Simulation summary

4H-SiC (space group P6$_{3}$mc), $\mathrm{C_{i}}$, 4H polytype, charge 0, spin 1, about Cs symmetry, nucleus: C with 4 Si at 1.85 to 1.91 Å, 3.75 Å from the atom with the most spin, mean of 4 alike by r²SCAN on HSE06 geometries => Voronoi spin population of the atom 0.033 electrons
α-cristobalite SiO$_{2}$(101) slab terminated by 4.9 single Si–OH groups per nm² of surface, etch step (*O)3HfF + HF(g) → (*O)2HfF2···*OH (HF adding across the Hf-O back bond; Hf in place of the reacting Si atom), 1.63 nm² cell by r²SCAN+rVV10 => Hf–F distance of the newly created bond at the product geometry 1.96 Å, O–H distance of the newly created bond at the product geometry 0.98 Å